B3LYP gives GeSc2Te4 in Cccm, no. 66 (remark: doubtful: it includes the strain energy of another functional's geometry) a relative energy vs. I-4m2 ordering of 4.240 meV per atom.